Simulation summary

When Ca<sub>4</sub>Co<sub>3</sub>Ir<sub>3</sub>Pb<sub>2</sub> (space group R-3m) (2/2 SL) is calculated with PBEsol+DMFT, the max. instantaneous d moment is 1.499 Bohr magnetons.